First-principles data

We ran RPBE on neutral interstitial H in rhombohedral Li2TaNbO6 [R3] (40-atom supercell, elemental reference states) (remark: doubtful: it includes the strain energy of another functional's geometry) and found that its E_form is 1.26 eV. When cubic Si5C3 [P-43m] is calculated with DFT-PBEsol, the V/N is 12.5 A^3/atom.